Calculated properties

When an O atom (bonded to 1 In and 2 Ga; 3.85 Å from the defect) at interstitial H (charge +1; as a hydroxyl; nearest metals Ga at 2.3 Å, Ga at 2.5 Å, In at 2.5 Å, Ga at 2.6 Å and Ga at 3.0 Å) in a-InGaO (In:Ga = 1:5) is calculated with LAK on r²SCAN geometries (remark: such values missed their lab check; a learned potential made the glass), the electric quadrupole coupling constant C_Q of the O-17 nucleus is 4.46 MHz.
When tetragonal (P42/nmc) ZrO2 with Ca on 6.25% of the cation sites and Ta on 12.5% of the cation sites (stress-free, one quasi-random Zr26Ta4Ca2O64 cell) is calculated with r²SCAN+rVV10 (remark: the cell is held, and may deform if free), the mean Z* of Ta is 6.34 e, the mean Z* of Zr is 5.45 e, the mean Z* of Ca is 2.55 e and the mean Z* of O is -2.69 e.
We ran rev-vdW-DF2 on an ordered monolayer of the alkene C12H7F17 (Si-H* + R-CH=CH2 → Si-CH2CH2R*, R = 1H,1H,2H,2H-perfluorodecyl) on H-passivated Si(110) surface with one H per top-layer Si (remark: this kind of calculation missed its lab check) and found that its energetically most favourable coverage on a per-molecule basis, of 2.39 and 3.19 is 3.19 molecules/nm².
We ran HSE06 on r²SCAN geometries on an O atom (bonded to 2 Ga and 1 Zn; 2.79 Å from the defect) at interstitial H (charge -1; as a hydroxyl; nearest metals Ga at 2.5 Å, Zn at 2.5 Å, Zn at 2.5 Å, Ga at 3.0 Å and Ga at 3.0 Å) in a-GaZnO (Ga:Zn = 2:1) (remark: such values missed their lab check; a learned potential made the glass; metals trap two of the electrons; includes a lasting rearrangement of the glass) and found that its electric quadrupole coupling constant C_Q of the O-17 nucleus is 5.70 MHz.